Calculated properties

Crystal, Case, Method, Remark, Arrhenius activation energy of molecular desorption (250 °C) [eV], Log10 of the rate constant of molecular desorption in s⁻¹ (150 °C), Log10 of the rate constant of molecular desorption in s⁻¹ (250 °C), Log10 of the rate constant of molecular desorption in s⁻¹ (350 °C), Log10 of the rate constant of molecular desorption in s⁻¹ (450 °C)
amorphous HfO2 with 6.7 OH per nm², "H2O adsorbed on a full inhibitor layer of isopropanol (bound by iPrOH + OH* → C3H7O* + H2O; 5.0 per nm²), 1.19 nm² cell", transition-state theory on ωB97M-V//r2SCAN+rVV10, r2SCAN+rVV10 missed its lab check on layers' densities and losses; one patch of a glass that a learned potential made, 0.70, 8.3, 9.9, 11.0, 11.7